First-principles data

At the r2SCAN meta-GGA level, Lu10PN [P2/m] shows an E_form of -0.52 eV/atom. At the vdW-DF3-opt2 level, rhombohedral InAl5N4As2 [R3, #146] shows an E_form of -0.78 eV/atom. At the r2SCAN meta-GGA level, rhombohedral HgZnSe2 [R3m, #160] shows an E_form of -0.52 eV/atom. According to optB86b-vdW, tetragonal FeCu2Ga4 [I4/mmm, #139] (remark: doubtful: it includes the strain energy of another functional's geometry) has an E_form of -0.09 eV/atom. At the DFT (PBEsol) level, tetragonal HfMoNi2Ge4 [P4mm, #99] shows an E_form of -0.39 eV/atom. According to MS-PBEl, tetragonal LaHf2Ga2 [I4/mmm, #139] has an E_form of -0.40 eV/atom. According to DFT (PBEsol), hexagonal KBrF2 [P63/mmc, #194] has an E_form of -1.84 eV/atom. At the r2SCAN meta-GGA level, tetragonal CsKMg2Sb2 [P4mm, #99] shows an E_form of -0.73 eV/atom. At the r2SCAN meta-GGA level, rhombohedral Zr3V3N4 [R32, #155] shows an E_form of -1.24 eV/atom. At the DFT-LDA level, monoclinic In4SSeTe4 [Pm, #6] shows an E_form of -0.35 eV/atom. At the PET-OMat-S (machine-learned potential) level, trigonal TiMoTaSe6 [P3m1, #156] (remark: doubtful: it includes the strain energy of another functional's geometry) shows an E_form of -0.76 eV/atom. At the r²SCAN+SOC level, trigonal RbCu3SSe [P3m1, #156] shows an E_form of -0.56 eV/atom. At the r²SCAN+rVV10 level, rhombohedral Ga5P3AsSb [R3m, #160] shows an E_form of -0.38 eV/atom. At the DFT (PBEsol) level, orthorhombic InAl2Sb3 [Imm2, #44] shows an E_form of -0.10 eV/atom. At the TPSS level, tetragonal K3H2F [I4/mmm, #139] (remark: doubtful: it includes the strain energy of another functional's geometry) shows an E_form of -1.04 eV/atom. At the DFT-LDA level, tetragonal RhZnAl4 [I41/amd, #141] shows an E_form of -0.39 eV/atom. At the PET-OMAD-S (machine-learned potential) level, trigonal HfZrSe2Te2 [P3m1, #156] (remark: doubtful: it includes the strain energy of another functional's geometry) shows an E_form of -1.09 eV/atom. At the DFT (PBEsol) level, tetragonal Cr2RhAu5 [I4/mmm, #139] shows an E_form of 0.11 eV/atom. At the vdW-DF-cx level, cubic Zr6PtIn [Pm-3, #200] shows an E_form of -0.42 eV/atom. According to optB88-vdW, rhombohedral B2Ga2Al3As7 [R3m, #160] (remark: doubtful: it includes the strain energy of another functional's geometry) has an E_form of -0.18 eV/atom. According to TM, NbCoNiSi2 [I-4m2] has an E_form of -0.67 eV/atom. According to PET-MAD-S 1.6 (machine-learned potential), cubic Cu3PS4 (copper thiophosphate) [P-43m, #215] has an E_form of -0.36 eV/atom. At the DFT (PBEsol) level, cubic Cr2Rh [Fd-3m, #227] shows an E_form of -0.03 eV/atom. According to r2SCAN meta-GGA, CaCuSn [P4/nmm] has an E_form of -0.47 eV/atom. At the r²SCAN+SOC level, trigonal BaCaCd2Ag2 [P-3m1, #164] shows an E_form of -0.33 eV/atom. At the vdW-DF-cx level, tetragonal LaPtGe [I41md, #109] (remark: doubtful: it includes the strain energy of another functional's geometry) shows an E_form of -1.05 eV/atom. According to OFR2, tetragonal Ag4BC [P4/mmm, #123] has an E_form of 1.04 eV/atom. According to optB88-vdW, tetragonal Sc6AlSn [P4/mmm, #123] has an E_form of -0.36 eV/atom. At the RPA@r²SCAN level, orthorhombic ScIn2GaN4 [Pmm2, #25] shows an E_form of -0.45 eV/atom. At the HSE06 hybrid DFT level, rhombohedral Pb3Zn2Se2Te3 [R3m, #160] shows an E_form of -0.45 eV/atom. According to DFT (PBEsol), trigonal YScCSe [P-3m1, #164] has an E_form of -1.20 eV/atom. At the MACE-MPA-0 (machine-learned potential) level, BaRuN [P42/mmc] shows an E_form of -0.17 eV/atom.